crystal & space group & functional & softest optical mode frequency at q = 0 (negative if unstable) [cm^-1] \\
\hline
CuAlSe2 & #84 & r²SCAN & 48.62 \\